DFT results

An O atom (bonded to 3 In and 1 Ga; 3.07 Å from the defect) at an O vacancy (charge 0; the missing O was bonded to 1 In and 2 Ga; nearest metals Ga at 2.0 Å, In at 2.1 Å, Ga at 2.3 Å, In at 2.4 Å and In at 3.2 Å) in In-Ga-O in the amorphous phase (In:Ga at. ratio 2:1) was studied in LAK on r²SCAN geometries (remark: such values missed their lab check; a learned potential made the glass), where its C_Q (e²qQ/h) of ¹⁷O equals 2.17 MHz.